First-principles data

InKSb3P in Pnma, temperature: 300, bands: hse06, carriers: electrons, doping: 19 by strained cells' levels (r²SCAN, without spin-orbit coupling) -> electron deformation potential 3.2 eV